| Formula | Symmetry | System | Functional | Remark | Result |
|---|---|---|---|---|---|
| monoclinic HfO2 | P21/c | In on Hf's site next to Si on Hf's site, in its lowest form at each charge | r2SCAN | not checked against measurements | lowest eigenvalue of the elastic dipole tensor in charge state -1, with the Fermi level at the VBM (positive for lattice expansion) -13.2 eV; second-largest principal value of the elastic dipole tensor Pij at q = -1 with the Fermi level at the valence band edge (positive sign for expansion) 7.3 eV; largest principal value of the elastic dipole tensor in charge state -1 with the Fermi level at the VBM (positive for lattice expansion) 12.7 eV |
| θ-alumina | C2/m, No. 12 | Mn interstitial, at the global minimum of its migration energy profile | r2SCAN | the supercell may bias an open shell's anisotropy; not checked against measurements | lowest eigenvalue of the elastic dipole tensor in charge state +2, with the Fermi level at the VBM (positive for lattice expansion) 6.7 eV; second-largest principal value of the elastic dipole tensor Pij at q = +2 with the Fermi level at the valence band edge (positive sign for expansion) 20.9 eV; largest principal value of the elastic dipole tensor in charge state +2 with the Fermi level at the VBM (positive for lattice expansion) 34.2 eV |